compound & space group & case & functional & remark & substitution energy [eV] \\
\hline
wolframite-type ScNbO$_{4}$ & - & substitutional Se impurity at the O site (Se$_\text{O}$) (next to 1 Nb and 2 Sc), 1/16 substitution & MACE-MPA-0 (machine-learned potential) & - & 5.4 \\
Ag$_{5}$In$_{3}$ & Cmmm & substitutional Au impurity at the Ag site (Au$_\text{Ag}$) (site 1 of 3), 1/20 substitution & DFT-PBEsol & - & -0.2 \\
VNbO$_{4}$ & P2/c & substitutional S impurity at the O site (S$_\text{O}$) (next to 2 Nb and 1 V), 1/16 substitution & vdW-DF2 & doubtful: it includes the strain energy of another functional's geometry & 4.3 \\
Ti$_{2}$Nb$_{4}$CN$_{5}$ & P1 & substitutional P impurity at the N site (P$_\text{N}$) (site 1 of 5), 1/15 substitution & DFT (r2SCAN) & - & 2.9 \\
Sc$_{2}$Ir & Fd-3m & substitutional W impurity at the Sc site (W$_\text{Sc}$) (6-fold site), 1/16 substitution & DFT (r2SCAN) & - & 1.1 \\
LaYRu$_{4}$ & F-43m & substitutional Co impurity at the Ru site (Co$_\text{Ru}$), 1/16 substitution & DFT-PBEsol & - & -0.1 \\
cubic antiperovskite Ca$_{3}$SnO & - & substitutional Br impurity at the O site (Br$_\text{O}$), 1/8 substitution & DFT (LDA) & doubtful: it includes the strain energy of another functional's geometry & 5.4 \\
Mg$_{4}$La$_{2}$AuAg & Amm2 & substitutional Al impurity at the Mg site (Al$_\text{Mg}$) (next to 2 Ag, 1 Au, 5 La and 4 Mg), 1/16 substitution & DFT-PBEsol & - & -0.2 \\
SrPdSb & I4$_{1}$md & substitutional La impurity at the Sr site (La$_\text{Sr}$), 1/10 substitution & hybrid DFT (HSE06) & - & -0.9 \\
Hf$_{5}$Ge$_{3}$ & P6$_{3}$/mcm & substitutional Ru impurity at the Hf site (Ru$_\text{Hf}$) (15-fold site), 1/20 substitution & r²SCAN+SOC & doubtful: it includes the strain energy of another functional's geometry & 1.7 \\
Mg6Ga5N & R-3c & Al substituting for Ga (10-fold site), 1 in 10 & WC & doubtful: it includes the strain energy of another functional's geometry & 0.4 \\
Al2BP2As & P3m1 & Sb substituting for P (next to 1 B), 1 in 18 & DFT-PBEsol & - & 2.1 \\
MgSn$_{3}$ & I4/mmm & substitutional In impurity at the Sn site (In$_\text{Sn}$) (site 2 of 2), 1/24 substitution & AM05 & doubtful: it includes the strain energy of another functional's geometry & -0.1 \\
Ru$_{3}$Sn$_{7}$ & Im-3m & substitutional Zn impurity at the Sn site (Zn$_\text{Sn}$) (7-fold site), 1/28 substitution & r²SCAN+D3(BJ)-ATM & doubtful & 1.0 \\
LaAuZnAs$_{2}$ & P3m1 & substitutional Ga impurity at the Zn site (Ga$_\text{Zn}$), 1/9 substitution & DFT (r2SCAN) & - & 0.7 \\
Hf3ZrN2 & P-3m1 & W substituting for Zr, 1 in 6 & hybrid DFT (HSE06) & - & 1.8 \\
BaCd$_{2}$ & Imma & substitutional Rb impurity at the Ba site (Rb$_\text{Ba}$), 1/8 substitution & hybrid DFT (HSE06) & - & 1.1 \\
Cd$_{2}$Zn$_{4}$S$_{3}$Te$_{3}$ & P3m1 & substitutional Sb impurity at the Cd site (Sb$_\text{Cd}$) (next to 3 S and 1 Te), 1/8 substitution & DFT-PBEsol & - & 2.4 \\
B6P5As & Cm & Se substituting for P (site 2 of 5), 1 in 10 & PET-MAD-S 1.6 (machine-learned potential) & - & 1.1 \\
Ag$_{2}$HgSiS$_{4}$ & Pmn2$_{1}$ & substitutional Cu impurity at the Hg site (Cu$_\text{Hg}$), 1/4 substitution & DFT (LDA) & doubtful: it includes the strain energy of another functional's geometry & 0.1 \\
LuMn$_{4}$Al$_{8}$ & C2/m & substitutional Sn impurity at the Al site (Sn$_\text{Al}$) (14-fold site), 1/16 substitution & PET-OMat-S (machine-learned potential) & - & 0.7 \\
Hg$_{7}$ZnTe$_{8}$ & Pm & substitutional P impurity at the Te site (P$_\text{Te}$) (site 4 of 8), 1/16 substitution & PET-OMat-S (machine-learned potential) & - & 0.9 \\
Ti$_{4}$Cu$_{3}$Al & P4mm & substitutional Hf impurity at the Ti site (Hf$_\text{Ti}$) (site 2 of 4), 1/16 substitution & hybrid DFT (HSE06) & - & 0.1 \\
In$_{2}$BiSe$_{4}$ & Imma & substitutional Pb impurity at the In site (Pb$_\text{In}$) (6-fold site), 1/8 substitution & DFT (r2SCAN) & - & -0.3 \\
Sr4TiCoO8 & Cmmm & N substituting for O (next to 1 Co), 1 in 16 & DFT (r2SCAN) & - & 4.2 \\
Au$_{4}$Cu & I4/mmm & substitutional Pd impurity at the Au site (Pd$_\text{Au}$) (next to 8 Au and 4 Cu), 1/20 substitution & PET-OMAD-S (machine-learned potential) & - & -0.3 \\
LiMn3S4F2 & P-3m1 & P substituting for S (3-fold site), 1 in 12 & mBEEF & doubtful: it includes the strain energy of another functional's geometry & 1.7 \\
BPSe4 & P222 & As substituting for Se (site 1 of 2), 1 in 32 & r²SCAN+D3(BJ)-ATM & doubtful: it includes the strain energy of another functional's geometry & 1.1 \\
Pb6SSeTe4 & P1 & In substituting for Pb (next to 2 S and 4 Te), 1 in 18 & DFT (r2SCAN) & - & 0.6 \\
Sc$_{4}$AlN$_{5}$ & I4/m & substitutional Ti impurity at the Sc site (Ti$_\text{Sc}$), 1/12 substitution & DFT (LDA) & doubtful: it includes the strain energy of another functional's geometry & 0.1 \\
Si$_{7}$CGe$_{6}$ & R3 & substitutional B impurity at the Si site (B$_\text{Si}$) (site 2 of 3), 1/14 substitution & DFT (r2SCAN) & - & 1.3 \\
SnGe$_{8}$C & Cm & substitutional In impurity at the Ge site (In$_\text{Ge}$) (site 4 of 8), 1/24 substitution & AM05 & doubtful: it includes the strain energy of another functional's geometry & 0.7 \\